r2SCAN gives the (01-13) surface of Ti4V2O9 (P-3c1) a surface energy γ of 1.44 J/m2.

r²SCAN+rVV10 gives the (1-10) facet of ordered Zn$_{2}$Ga$_{0.5}$Al$_{2.5}$Se$_{6}$ (P1, triclinic) a surface energy γ of 0.58 J/m2.

r2SCAN gives the (211) facet of Ti$_{4}$Re$_{2}$OsPd (P4/mmm, tetragonal) a surface energy γ of 2.91 J/m2.

LDA predicts that the (001) facet of Zr$_{4}$IrPt$_{3}$Au$_{4}$ (Amm2, orthorhombic) has a surface energy γ of 2.14 J/m2.

r2SCAN gives the (105) surface of AcRh2Si2 (I4/mmm) a surface energy γ of 1.30 J/m2.

r2SCAN gives the (102) facet of MgBeSn$_{2}$P$_{4}$ (I-4, tetragonal) a surface energy γ of 0.89 J/m2.

r2SCAN predicts that the (10-12) surface of Ca23GeSb8(BO3)8 (P3) (remark: may be polar) has a surface energy γ of 1.03 J/m2.

r2SCAN predicts that the (010) facet of BC$_{2}$N (Cm, monoclinic) has a surface energy γ of 3.72 J/m2.

r2SCAN gives the (201) facet of Ti$_{2}$Fe$_{2}$Os$_{2}$AlSb (P-4m2, tetragonal) (NM calculation) (remark: may be polar) a surface energy γ of 2.84 J/m2.

r2SCAN predicts that the (100) surface of Pb2Ta2O7 (P2/c) has a surface energy γ of 0.46 J/m2.

r²SCAN+U+rVV10 gives the (11-2) facet of TaVO$_{5}$ (P2$_{1}$/c, monoclinic) (remark: perhaps lowered by a distortion) a surface energy γ of 0.79 J/m2.

r2SCAN gives the (001) facet of Ta$_{4}$Zn (P2$_{1}$/m, monoclinic) a surface energy γ of 1.28 J/m2.

r2SCAN gives the (011) facet of PbGd$_{2}$ZrO$_{7}$ (Imma, orthorhombic) (remark: may be polar) a surface energy γ of 0.98 J/m2.

r²SCAN+rVV10 gives the (102) surface of CuCdBeAlTe4 (I-4) a surface energy γ of 0.51 J/m2.

r2SCAN predicts that the (100) facet of SbAs$_{3}$O$_{9}$ (P2$_{1}$/c, monoclinic) has a surface energy γ of 0.35 J/m2.

r²SCAN+U predicts that the (10-14) facet of NiGeO$_{3}$ (R-3, rhombohedral) has a surface energy γ of 1.34 J/m2.

r²SCAN+rVV10 predicts that the (10-11) facet of (SF$_{6}$)(F$_{2}$) (R-3, rhombohedral) has a surface energy γ of 0.09 J/m2.

r2SCAN predicts that the (010) surface of Ta2Si3As (Cmcm) has a surface energy γ of 0.84 J/m2.

r2SCAN gives the (001) facet of Ni$_{5}$GeTe$_{2}$ (I4/mmm, tetragonal) a surface energy γ of 0.07 J/m2.

r2SCAN predicts that the (112) facet of TiTaAl$_{2}$ (I4/mmm, tetragonal) has a surface energy γ of 2.01 J/m2.

r2SCAN predicts that the (331) facet of V$_{3}$WNi$_{2}$N (Fd-3m, cubic) (NM calculation) has a surface energy γ of 3.00 J/m2.

r2SCAN predicts that the (110) facet of Ni$_{4}$TlPb$_{4}$Bi$_{8}$ (P2$_{1}$, monoclinic) (NM calculation) has a surface energy γ of 0.13 J/m2.

r²SCAN+rVV10 predicts that the (10-14) facet of CsPaP$_{2}$ (R-3m, rhombohedral) has a surface energy γ of 0.63 J/m2.

r2SCAN gives the (001) facet of Zn$_{2}$Sn$_{3}$Ta$_{2}$O$_{13}$ (P-1, triclinic) a surface energy γ of 1.08 J/m2.